We ran LAK on NaAgO in No. 139 and found that its electron band mass is 0.58 m_0.
We ran GGA-PBEsol on calcite-type nitrate of soda (strained +1.5% in shear between [0001] and [112̄0]) (remark: doubtful) and found that its electron band mass is 2.36 m_0.
We ran r²SCAN on RbPbI₂Br in No. 47 and found that its electron band mass is 0.53 m_0.
We ran GGA-PBEsol on Ba₂HfZrO₆ in No. 123 and found that its electron band mass is 0.49 m_0.